Simulation summary

Crystal & Space group & System & Functional & Remark & Result \\
\hline
BaCuAs & I41md & (100) surface, 4.4 Å film & DFT (PBEsol) & - & ionization energy 1.77 eV \\
tetragonal Cs2Ca2PAs & P4mm, tetragonal & neutral cesium-site vacancy (next to 2 As, 4 Ca, 4 Cs and 4 P), 48-atom host supercell, chemical potentials taken from the elemental phases & DFT (PBEsol) & - & formation energy 1.86 eV \\
PtNi4CuAl6 & P4mm & neutral Al vacancy (next to 6 Al, 2 Cu and 6 Ni), 24-atom cell & DFT (r2SCAN) & - & largest shift of a host atom 0.182 Å \\
monoclinic AuIn8Bi2 & C2/m, monoclinic & - & DFT (PBEsol) & - & shortest distance between two atoms 2.762 Å \\
Rh3Co2Al5 & P2/m & - & PET-OMat-S (machine-learned potential) & - & bulk modulus 182 GPa \\
KNbO3 & Amm2 & neutral F interstitial, 30-atom cell & DFT (r2SCAN) & - & net spin moment of the cell 1 μB; largest spin moment on one atom 0.523 μB \\
IrRh3 & Pm-3m & (111) surface, 6.6 Å film & hybrid DFT (HSE06) & doubtful: it includes the strain energy of another functional's geometry & surface energy 2.34 J/m2 \\
In4AlSb5 & I-4m2 & (100) surface, 4.6 Å film & BEEF-vdW & doubtful: it includes the strain energy of another functional's geometry & surface energy 0.35 J/m2 \\
tetragonal Mg2LaSi2 & I4/mmm, tetragonal & neutral magnesium-site vacancy, 25-atom host supercell, chemical potentials taken from the elemental phases & hybrid DFT (HSE06) & doubtful: it includes the strain energy of another functional's geometry & formation energy 1.50 eV \\
Pt2CuGa & I4/mmm & neutral Pt vacancy, 32-atom cell & rMS-RPBEl & - & density of states within about 0.4 eV of the Fermi level 0.279 states/eV per atom \\
trigonal LaGeI & P-3m1, trigonal & neutral oxygen interstitial, 24-atom supercell & r2SCAN+D3(BJ) & - & largest shift of a host atom 0.561 Å \\
rhombohedral MnCr2GeSe6 & R3, rhombohedral & neutral selenium-site vacancy (site 2 of 2), 30-atom host supercell, chemical potentials taken from the elemental phases & optPBE-vdW & doubtful: it includes the strain energy of another functional's geometry & formation energy 1.75 eV \\